{"compound": "ClF2Li", "space_group": "#12", "method": "PBEsol", "hole mass (harmonic mean over directions) [m_e]": 1.339}
{"compound": "As3Ga3InN", "space_group": "#6", "system": "+3.6% strain applied along the [001] axis", "method": "PET-MAD-S 1.6 (machine-learned potential)", "lowest optical phonon at the zone centre (negative if imaginary) [cm⁻¹]": 62.22}
{"compound": "InNi6Sn", "space_group": "#187", "method": "GAM", "volume [Å³ per atom]": 13}
{"compound": "GeSiW6", "space_group": "#200", "method": "LDA", "density of states within about 0.2 eV of the Fermi level [states/eV per atom]": 0.431}
{"compound": "AuZnZr2", "space_group": "#123", "method": "AM05", "volume [Å³ per atom]": 18}
{"compound": "BLiO4Sn", "space_group": "#82", "method": "DD-RSH-CAM", "calculated smallest direct gap [eV]": 6.943}
{"compound": "TiAu4", "space_group": "I4/m", "system": "+1.6% biaxial strain in the (110) plane", "method": "r2SCAN", "energy relative to the unstrained cell [meV/atom]": 4.777, "mean in-plane stress, positive in tension [GPa]": 2.754}
{"compound": "Cd2S3SeZn2", "space_group": "#35", "method": "optB88-vdW", "formation energy [eV per atom]": -0.9}
{"compound": "Sc2InAl2N5", "space_group": "R-3m", "method": "PBEsol", "elastic Debye temperature [K]": 802.1}
{"compound": "Hg2Zn3S5", "space_group": "R3m", "method": "Stillinger-Weber (force field)", "volume [Å³ per atom]": 22}
{"compound": "AlCuLa", "space_group": "#44", "method": "rVV10", "density of states within about 0.4 eV of the Fermi level [states/eV per atom]": 0.712}
{"compound": "lithium cyanamide (Li2CN2)", "space_group": "#166", "method": "RPA@r2SCAN", "formation energy [eV per atom]": -0.7}
{"compound": "CaZnO2", "space_group": "P-4m2", "method": "LDA", "volume [Å³ per atom]": 12}
{"compound": "Cd2Al2Se3Te2", "space_group": "P-3m1", "system": "on the lattice of Mg2Al2Se3Te2", "method": "PET-OMAD-S+D3(BJ) (machine-learned potential)", "lowest optical phonon at the zone centre (negative if imaginary) [cm⁻¹]": 25.16}
{"compound": "AgBaGa3", "space_group": "#107", "method": "PBEsol", "resistivity times mean free path, ρλ (along c) [10⁻¹⁶ Ω m²]": 20.84, "Poisson's ratio (Hill average)": 0.289, "longitudinal speed of sound in a polycrystal [km/s]": 3.728, "transverse speed of sound in a polycrystal [km/s]": 2.031, "elastic Debye temperature [K]": 239.8}
{"compound": "LiNaSe", "space_group": "#129", "method": "PET-OMat-S (machine-learned potential)", "formation energy [eV per atom]": -1.2}